Calculated properties

## NaRu3P3 (No. 139)
r²SCAN+rVV10 results
density: 6.24 g/cm3
energy above the convex hull of competing phases: 41 meV/atom
cohesive energy per atom: 5.18 eV/atom
total density of states (TDOS) at EF: 0.42 per eV per atom

## LiRuF4 (No. 109)
DFT-r2SCAN results
density: 4.57 g/cm3
energy above the convex hull of competing phases: 36 meV/atom
cohesive energy per atom: 4.20 eV/atom

## PbVO3 (P4mm)
DFT-r2SCAN results
density: 7.44 g/cm3
energy above the convex hull of competing phases: 24 meV/atom
cohesive energy per atom: 5.33 eV/atom

## FeTeI (No. 24)
r²SCAN+rVV10 results
density: 5.13 g/cm3
cohesive energy per atom: 3.03 eV/atom

## NO2 (P-3m1)
r²SCAN+rVV10 results
density: 2.01 g/cm3
energy above the convex hull of competing phases: 178 meV/atom
cohesive energy per atom: 3.55 eV/atom
observed: NO2 (solid, Im-3): density = 1.979 g/cm³ (78 K)

## Eu(PF6)F (No. 146)
r²SCAN+rVV10 results
density: 4.80 g/cm3
energy above the convex hull of competing phases: 113 meV/atom
cohesive energy per atom: 4.59 eV/atom

## SnTaS2 (P63/mmc)
DFT-r2SCAN results
density: 7.18 g/cm3
energy above the convex hull of competing phases: 5 meV/atom
total density of states (TDOS) at EF: 0.27 per eV per atom
observed: density = 7.31 g/cm³ (density from cell, neutron powder diffraction)

## RbAgLa2Se4 (No. 166)
r²SCAN+rVV10 results
density: 5.53 g/cm3
energy above the convex hull of competing phases: 43 meV/atom
cohesive energy per atom: 4.68 eV/atom

## CoCl2·2H2O (No. 12)
DFT-r2SCAN results
density: 2.51 g/cm3
energy above the convex hull of competing phases: 1 meV/atom
cohesive energy per atom: 3.53 eV/atom
observed: density = 2.477 g/cm³ (298 K)

## Cs2AgMoCl6 (No. 225)
r²SCAN+U+rVV10 results
density: 4.11 g/cm3
energy above the convex hull of competing phases: -21 meV/atom

## ThFe5 (P6/mmm)
DFT-r2SCAN results
density: 9.27 g/cm3
energy above the convex hull of competing phases: 17 meV/atom
cohesive energy per atom: 4.86 eV/atom
total density of states (TDOS) at EF: 0.70 per eV per atom

## PtSnI8 (C2)
r²SCAN+rVV10 results
density: 5.88 g/cm3
energy above the convex hull of competing phases: 49 meV/atom
cohesive energy per atom: 2.36 eV/atom

## MgTa2S4 (No. 58)
DFT-r2SCAN results
density: 6.82 g/cm3
cohesive energy per atom: 5.59 eV/atom

## URuSb (P-62m)
DFT-r2SCAN results
density: 12.08 g/cm3
energy above the convex hull of competing phases: 30 meV/atom
cohesive energy per atom: 5.28 eV/atom
total density of states (TDOS) at EF: 0.65 per eV per atom

## AlB2-type uranium diboride, no spin
DFT-r2SCAN results
density: 13.08 g/cm3
cohesive energy per atom: 6.53 eV/atom
total density of states (TDOS) at EF: 0.78 per eV per atom
observed: UB2 (P6/mmm): cohesive energy = 430.3 kcal/mol (derived from formation enthalpy at 298 K); UB2 (hexagonal, P6/mmm): density = 12.69 g/cm³ (theoretical (X-ray) density)

## Cr2ReSi6 (No. 139)
DFT-r2SCAN results
density: 6.99 g/cm3
energy above the convex hull of competing phases: 64 meV/atom
cohesive energy per atom: 4.97 eV/atom
total density of states (TDOS) at EF: 0.34 per eV per atom

## barium monoferrite (BaFe2O4) (No. 182)
r²SCAN+U results
density: 4.56 g/cm3
energy above the convex hull of competing phases: 31 meV/atom
observed: BaFe2O4 (hexagonal, P63/mmc): density = 4.78 g/cm³ (298 K, X-ray)

## ferrosoferric oxide (Fe3O4) (No. 65)
DFT-r2SCAN results
density: 5.20 g/cm3
energy above the convex hull of competing phases: 52 meV/atom
cohesive energy per atom: 5.21 eV/atom
observed: Fe3O4 (Fd-3m): cohesive energy = 3364 kJ/mol (298.15 K, atomisation enthalpy at 298 K); Fe3O4 (cubic, Fd-3m): density = 5180 kg/m³, or 5.18 g/cm³ (293 K)

## CsFe2F7 (No. 127)
r²SCAN+U results
density: 4.03 g/cm3
energy above the convex hull of competing phases: 3 meV/atom

## Co4MnSe4 (No. 111)
DFT-r2SCAN results
density: 5.77 g/cm3
energy above the convex hull of competing phases: 145 meV/atom
cohesive energy per atom: 3.85 eV/atom
total density of states (TDOS) at EF: 0.45 per eV per atom

## Y2NiIr (No. 38)
DFT-r2SCAN results
density: 8.54 g/cm3
cohesive energy per atom: 5.65 eV/atom
total density of states (TDOS) at EF: 0.59 per eV per atom

## caesium nickel chloride (CsNiCl3) (No. 194)
r²SCAN+U results
density: 3.65 g/cm3
energy above the convex hull of competing phases: -58 meV/atom

## LiTi2S4 (P-3m1)
DFT-r2SCAN results
density: 3.09 g/cm3
energy above the convex hull of competing phases: 25 meV/atom
cohesive energy per atom: 4.83 eV/atom
total density of states (TDOS) at EF: 0.37 per eV per atom

## cobalt(II) metaphosphate (CoP2O6) (No. 5)
r²SCAN+U results
density: 3.06 g/cm3